First-principles data

Formula, System, Theory, Remark, Activation barrier (from the adsorbed state) [eV], Transition-state energy (relative to the separated reactants) [eV]
amorphous SiO2 with 4.1 OH per nm², "reaction O-H* + AlMe3 → O-AlMe2* + CH4 (AlMe3 = trimethylaluminium), 1.45 nm² cell", r²SCAN+rVV10, this method missed its lab check on barriers; one patch of a glass that a learned potential made; the slab has a lower form, 0.24, -0.91